Simulation summary

monoclinic SnIn$_2$SbTe$_4$ [P2/m]
functional: r2SCAN+rVV10
C46: 17.1 GPa

monoclinic Ga$_2$La$_3$Ge$_2$ [C2/m]
functional: DFT (r2SCAN)
C46: -6.4 GPa

monoclinic MoCu$_3$La$_4$O$_{12}$ [P2$_1$/m]
functional: DFT (r2SCAN)
C46: 1.7 GPa

CaAgGe2O6 [C2/c]
functional: DFT (r2SCAN)
C46: -6.9 GPa

orthorhombic IrY$_3$ [Pnma]
functional: DFT (r2SCAN)
C11: 108 GPa
C12: 48.2 GPa
C13: 54.0 GPa
C22: 70.8 GPa
C23: 49.6 GPa
C33: 92.6 GPa

monoclinic Zn$_2$Au$_2$Ag [C2/m]
functional: DFT (r2SCAN)
C44: 44.2 GPa
C55: 28.3 GPa
C66: 49.0 GPa
C15: 17.0 GPa
C25: -5.1 GPa
C35: -6.2 GPa

tetragonal Co$_2$Fe [P4/mmm]
functional: DFT (r2SCAN)
C11: 300 GPa
C12: 150 GPa
C13: 150 GPa
C33: 301 GPa
C44: 152 GPa
C66: 151 GPa

triclinic Y$_2$As$_4$O$_9$ [P-1]
functional: DFT (r2SCAN)
C24: -8.0 GPa
C25: -0.6 GPa
C26: 0.7 GPa
C34: -8.3 GPa
C35: 13.8 GPa
C36: -1.5 GPa

rhombohedral NbTa$_3$S$_8$ [R-3m]
functional: r2SCAN+rVV10
C11: 170 GPa
C12: 40.2 GPa
C13: 10.0 GPa
C33: 48.8 GPa
C44: 7.4 GPa
C14: 0.4 GPa

orthorhombic Cu$_3$EuBa$_2$O$_7$
functional: DFT (r2SCAN)
C44: 59.2 GPa
C55: 47.3 GPa
C66: 90.7 GPa

C14H14BrFO [P1]
functional: r2SCAN+rVV10
C11: 20.1 GPa
C12: 14.8 GPa
C13: 8.2 GPa
C22: 23.6 GPa
C23: 7.1 GPa
C33: 20.1 GPa

orthorhombic Pt$_4$PdZr [Cmcm]
functional: DFT (r2SCAN)
C11: 313 GPa
C12: 196 GPa
C13: 197 GPa
C22: 308 GPa
C23: 185 GPa
C33: 311 GPa

ZrS [P63/mmc]
functional: DFT (r2SCAN)
C11: 198 GPa
C12: 126 GPa
C13: 94.5 GPa
C33: 299 GPa
C44: 153 GPa

orthorhombic Al$_2$CoHf [Cmcm]
functional: DFT (r2SCAN)
C44: 99.1 GPa
C55: 141 GPa
C66: 72.2 GPa

FeSc2VO6 [P1]
functional: r2SCAN+U
C45: -4.1 GPa
C46: -7.1 GPa
C56: 4.3 GPa

monoclinic Sc$_6$Se$_2$S [P2$_1$/c]
functional: DFT (r2SCAN)
C44: 55.7 GPa
C55: 33.3 GPa
C66: 54.4 GPa
C15: 0.1 GPa
C25: 4.6 GPa
C35: -28.1 GPa

monoclinic Al$_2$Nd$_4$O$_9$ [P2$_1$/c]
functional: DFT (r2SCAN)
C44: 66.5 GPa
C55: 60.1 GPa
C66: 68.6 GPa
C15: 3.2 GPa
C25: -3.0 GPa
C35: 2.3 GPa

HfMoAl [Imma]
functional: DFT (r2SCAN)
C44: 104 GPa
C55: 90.6 GPa
C66: 75.9 GPa

triclinic Zr$_9$YO$_{20}$ [P1]
functional: DFT (r2SCAN)
C11: 162 GPa
C12: 130 GPa
C13: 127 GPa
C22: 320 GPa
C23: 140 GPa
C33: 354 GPa

monoclinic CdCsPO$_4$ [P2$_1$]
functional: DFT (r2SCAN)
C11: 30.0 GPa
C12: 21.5 GPa
C13: 26.4 GPa
C22: 69.4 GPa
C23: 26.8 GPa
C33: 62.7 GPa

Ca2Pd3AgSn4 [P-4m2]
functional: DFT (r2SCAN)
C11: 106 GPa
C12: 50.6 GPa
C13: 76.6 GPa
C33: 114 GPa
C66: 17.8 GPa

monoclinic InBeKCl$_4$ [P2$_1$/m]
functional: r2SCAN+rVV10
C46: -0.3 GPa

monoclinic AlLaBaS$_4$ [P2$_1$/m]
functional: r2SCAN+rVV10
remark: elastically unstable
C46: -6.0 GPa

rosiaite-type CaSb$_2$O$_6$
functional: DFT (r2SCAN)
C11: 265 GPa
C12: 120 GPa
C13: 56.8 GPa
C33: 114 GPa
C44: 47.3 GPa
C15: 11.3 GPa